When tetragonal Sr2RuMnO6 (space group I4/m, #87) is calculated with HSE06 (remark: not the ground state), the magnetic moment is 0.62 μB per atom.